Computed values

Task: estimate the r2SCAN+rVV10 result for one W atom on free-standing graphene with a six-atom hole (one ring) whose 6 rim atoms each carry one H (where it lands).
Answer: Bader charge on the W atom 0.70 e, Hirshfeld-partitioned spin magnetization on W 3.69 μB, M_tot 4 μB and nearest-neighbour W–C distance 2.18 Å

Q: What does TASK on r2SCAN geometries give for 4H-SiC (P63mc) with B on 6.25% of the Si sites (3.0×10²¹ cm⁻³) (periodic array of neutral dopants, site beside 4 C (hexagonal), at the undoped r2SCAN lattice, site symmetry 3m, no spin-orbit coupling) (remark: not checked against measurements; another form is close in energy, and other methods may prefer it; the Fermi level is uncertain)?
A: The height of the valence-band maximum (VBM) above the Fermi energy is 0.362 eV and the εc − εF is 3.220 eV.

Q: What does DFT (r2SCAN) give for the point defect As(C) in diamond (C) (in its lowest form at each charge)?
A: The defect relaxation volume for q = 0 is 11.9 Å^3, the biaxial strain coefficient of the formation energy, (001) plane, tensile strain positive, charge state q = 0 is -598 meV/%, the lowest slope of formation energy vs. tensile strain among defect orientations, uniaxial stress along [110], charge 0 is -331 meV/% and the strain derivative of the defect formation energy for uniaxial stress along [110] (tensile strain positive), charge state 0, maximum over defect orientations is -259 meV/%.

Task: estimate the LAK on r2SCAN geometries result for an O atom (bonded to 1 In, 1 Ga and 2 Zn; 3.45 Å from the defect) at an O vacancy (charge 0; the missing O was bonded to 1 Ga and 3 Zn; nearest metals Ga at 1.6 Å, Zn at 1.7 Å, Zn at 2.5 Å, Zn at 2.6 Å and Zn at 3.7 Å) in amorphous InGaZnO4 of low density (5.24 g/cm³) (remark: such values missed their lab check; a learned potential made the glass).
Answer: C_Q(¹⁷O) -2.04 MHz

Task: estimate the ωB97X-D3(BJ) result for the transition structure for forming Rh(CO)₂ and CH₃Cl from RhCl(CO)₂ and CH₃ by gas-phase abstraction (doublet path).
Answer: length of the breaking Rh–Cl bond 2.36 Å, MBO(Rh–Cl) for the breaking bond 0.49, r_C–Cl (forming bond) 2.08 Å and Mayer's bond order for the nascent carbon-chlorine bond 0.62

Q: What does PBEsol (partly with r2SCAN force constants) + T-matrix and Boltzmann transport give for the point defect P(Ge) in Ge (charge +1, no free-carrier scattering, 1e20 defects/cm³) (remark: the same calculation in r2SCAN missed its lab check on dopants that give free carriers; the host's gap nearly or wholly closes in this functional)?
A: The avg. phonon-defect scattering rate (ΔIFC only, f = 0.5 THz) is 0.0011 ns⁻¹, the avg. phonon-defect scattering rate (ΔIFC only, f = 1 THz) is 0.024 ns⁻¹, the avg. phonon-defect scattering rate (ΔIFC only, f = 1.5 THz) is 0.32 ns⁻¹, the avg. phonon-defect scattering rate (ΔIFC only, f = 2 THz) is 6.5 ns⁻¹, the avg. phonon-defect scattering rate (ΔIFC only, f = 3 THz) is 14 ns⁻¹ and the avg. phonon-defect scattering rate (ΔIFC only, f = 4 THz) is 1.6 ns⁻¹.

Q: What does rev-vdW-DF2 give for the reaction HF* → F* + H* on Si-terminated hexagonal MoSi2(10-11)?
A: The F-H bond length in the transition state (breaking bond) is 1.13 Å, the abs(ν_imag) at the TS, rigid slab is 620 cm-1, the net Bader charge of the adsorbate at the transition state is -0.37 e and the ZPE(TS) − ZPE(reactant state) is -0.11 eV.

Task: estimate the DFT (r2SCAN) result for Si at the (213̄1) twin boundary in hcp Ru (substituting for Ru 1.4 Å from the boundary plane, one solute atom per 0.93 nm²) (remark: this method missed its lab check).
Answer: segregation energy from substitutional solution in bulk ruthenium (negative when the solute is bound) -0.79 eV

Task: estimate the transition-state theory on ωB97M-V//r2SCAN+rVV10 result for (cyclopentadienyl)tris(dimethylamido)hafnium adsorbed on a full inhibitor layer of methanesulfonic acid (bound by MeSO3H + NH2* → CH3SO3* + NH3; 3.4 per nm²) on NH₂/NH-terminated amorphous Si₃N₄ (4.3 NH₂/nm², 4.3 NH/nm²) (1.16 nm² cell, gas at 10 Pa) (remark: not checked against measurements; one patch of a glass that a learned potential made; the slab has a lower form; with estimated vibrations).
Answer: lg θeq for molecular adsorption at 250 °C, with no reactions considered -7.3

Task: estimate the r2SCAN ΔSCF on r2SCAN+rVV10 geometries result for a surface Al atom (bonded to 5 O, and to N of the adsorbate; 1.8 Å below the adsorbate-free surface's top heavy atom) beside intact adsorbed SiH(NMe2)3 on OH-terminated amorphous Al₂O₃ (7.2 OH nm⁻²) (coverage 0.90 per nm²) (remark: its lab check passed, but had no case like this; one small patch, and a learned potential made the glass; the surface is metastable, as it has a lower form).
Answer: binding energy offset of the aluminum 2p3/2 photoemission peak from the substrate's own peak 0.64 eV, Al 2p3/2 BE shift from the substrate line (initial-state part only) 0.68 eV and Al 2p3/2 XPS shift due to final-state effects, measured from the substrate's own peak -0.04 eV

Q: What does r2SCAN+rVV10 give for the tetragonal polymorph of ZrO₂ (P42/nmc) with 3.12% of its cation sites taken by Zn and 3.12% by W (stress-free, one quasi-random Zr30ZnWO64 cell)?
A: The density ρ is 6.172 g/cc and the effective phonon frequency of the polar modes is 205 cm-1.

Task: estimate the rev-vdW-DF2 result for an ordered monolayer of the phosphonic acid C8H19O3P (R-PO(OH)2 → RPO3H* + ½ H2, R = octyl) on bare Co(0001) (3.17 molecules per nm², 1 per cell) (remark: this kind of calculation missed its lab check).
Answer: monolayer height, measured from the uncoated surface's highest atom to the molecules' highest atom with H omitted 8.6 Å

Task: estimate the scalar-relativistic PBE0 result for a neutral B atom interacting with a neutral V atom in vacuum (lowest electronic state found, spin-unrestricted) (remark: unlike r2SCAN's).
Answer: number of excess majority-spin electrons at a distance of 0.4 Å 2, number of excess majority-spin electrons at a distance of 0.45 Å 2, number of excess majority-spin electrons at a distance of 0.5 Å 2, number of excess majority-spin electrons at a distance of 0.6 Å 2, number of excess majority-spin electrons at a distance of 0.7 Å 2 and number of excess majority-spin electrons at a distance of 0.8 Å 2

Q: What does RPBE//rev-vdW-DF2 give for the reaction C2H6* → 2 CH3* on Al/Co-terminated CoAl(110) (remark: only an estimate, as no saddle converged; the reactant is unbound in this method, so this means little)?
A: The forward activation barrier from the adsorbed reactant is 2.89 eV.

Task: estimate the rev-vdW-DF2//r2SCAN+rVV10 result for α-cristobalite SiO₂(101) (4.9 single silanols per nm²) with adsorbed AlCl₃ (coverage 0.61 per nm², intact) (remark: the same calculation in r2SCAN+rVV10 missed its lab check; counts from the monomer, though the vapour can be largely dimers).
Answer: Ead (negative values indicate attraction to the surface) -1.52 eV

Task: estimate the ωB97M-V//ωB97X-D3(BJ) result for gaseous SiI3⁺ (cation of: triiodosilyl radical).
Answer: ground-state spin multiplicity (2S + 1) 1